[rMS-RPBEl] PdNiSi (P4/nmm): formation energy = -0.68 eV atom⁻¹
[DFT-r2SCAN] VCu₃ intermetallic (P6₃/mmc): formation energy = 0.13 eV atom⁻¹
[r2SCAN+rVV10] C8H8OS2 (P-1) (remark: doubtful: it includes the strain energy of another functional's geometry): formation energy = -0.14 eV atom⁻¹
[DFT-HSE06] UV2 (P6/mmm): formation energy = 0.48 eV atom⁻¹
[DFT-HSE06] PbNb₂S₆ (lead niobium sulfide) (P3̄1m): formation energy = -0.82 eV atom⁻¹
[rVV10] C₄Se₆ (P2₁/c): formation energy = 0.56 eV atom⁻¹
[DFT-PBEsol] Hf₄CrN₅ (hafnium chromium nitride) (R3̄m): formation energy = -1.67 eV atom⁻¹
[DFT-HSE06] NaHfPO₅ (C2/c) (remark: doubtful: two programs disagree under PBEsol): formation energy = -2.94 eV atom⁻¹